HfO2 in Pca21, Si on Hf's site next to a vacancy of O, charge -1, spin 1/2, on the O site with 3 Hf at a mean 2.10 Å, about C1 symmetry, nucleus: Hf with 6 O at 2.00 to 2.29 Å, 3.28 Å from the atom with the most spin by HSE06 (remark: the electron may be partly the host's own) -> net spin on the atom (in its Voronoi cell) 0.076 electrons, net s spin on the atom (in its PAW sphere) 0.001 electrons, net p spin on the atom (in its PAW sphere) 0.002 electrons, net d spin on the atom (in its PAW sphere) 0.042 electrons